First-principles data

DD-PBE0 on HSE06 geometries run on zinc-blende SiGe (F-43m), Ag on Si's site, an ordered alloy, charge 0, spin 1/2, about Cs symmetry (remark: not the lowest state that a search found; not HSE06's ground state; may be spin-contaminated; sensitive to the k-mesh) finished: net spin magnetization summed over all Ag sites = 0.13 electrons, net spin magnetization summed over all Ge sites = 0.58 electrons, net spin magnetization summed over all Si sites = 0.29 electrons